First-principles data

Sr4ScO5 (strontium scandium oxide) [P-3m1] / r²SCAN (remark: the magnetic order is undecided) / maximum local moment m_max: 0.16 Bohr magnetons / volume magnetization μ0M: 0.00 T / spin polarization ratio at the Fermi energy (absolute value): 0.00 % / magnetic energy difference ΔE = E_other − EFM (lowest-energy other order): -2 meV per magnetic atom